Compound; Case; Functional; Remark; Result
Al substituting for Zr paired with an O vacancy at the 180° domain wall on (010) in polar orthorhombic (Pca2₁) ZrO2; no sign change of the tetragonal X2⁻ mode, polar layers in register, net charge +1, defect at fractional positions (0, 0, 0) and (-0.25, -0.25, 0.25) of the nonpolar parent, O site with CN = 3, wall area 54 Å² per defect, wall migration by the shift-inside path (O stays in its cation tetrahedron); r2SCAN on r2SCAN+rVV10 geometries; "not checked against measurements; the wall slides freely from some places; uncorrected for its images' field, which can attract the wall"; "overall barrier to wall passage through the defect, lower-barrier direction 1.052 eV; ΔE_barrier for the DW to pass the defect, overall, harder direction 1.203 eV"
Y in place of Hf paired with a vacancy of O at the 180° domain wall on (010) in polar orthorhombic (Pca21) HfO2; with the tetragonal pattern reversed and the polar layers in register, which is locally Pbca, charge +1, defect at (0, 0, 0) and (-0.25, -0.25, -0.25) of the non-polar parent's cell, 3-fold O site, one defect per 53 Å² of wall, wall moving with oxygen crossing the cation plane; PBEsol on r2SCAN+rVV10 geometries; "not checked against measurements; a well on the path isn't counted; uncorrected for its images' field, which can attract the wall"; "overall barrier to wall passage through the defect, lower-barrier direction 0.895 eV; ΔE_barrier for the DW to pass the defect, overall, harder direction 1.473 eV"
substitutional Mg–Hf pair on Ga sites at the 180° (10-10) domain wall of wurtzite GaN; IDB* (zigzag) domain wall, total defect charge q = 0, defect at x, y, z = (0.333, 0.667, 0) and (-0.667, -0.333, 0) in the non-polar parent phase cell, one per 99 Å² of wall area, no bowing or kinks during wall motion; LDA on r2SCAN+rVV10 geometries; not checked against measurements; "overall barrier to wall passage through the defect, lower-barrier direction 3.622 eV; ΔE_barrier for the DW to pass the defect, overall, harder direction 3.690 eV; domain-wall propagation barrier in the absence of the defect, at equal wall area 3.459 eV"
La_Hf–V_O at the head-to-tail 90° (011) DW in o-HfO2 (Pca21); a twin that exchanges b and c, by the operation (a,c,b), charge +1, defect at (0, 0, 0) and (0.25, -0.25, -0.25) of the non-polar parent's cell, 3-fold O site, one defect per 74 Å² of wall, wall moving with oxygen staying in its cation tetrahedron; PBEsol on r2SCAN+rVV10 geometries; "not checked against measurements; the periodic cell distorts the wall's potential step; the wall slides freely from some places; only estimated from the clean wall's barrier; uncorrected for its images' field, which can attract the wall"; "overall barrier to wall passage through the defect, lower-barrier direction 0.716 eV; ΔE_barrier for the DW to pass the defect, overall, harder direction 0.716 eV"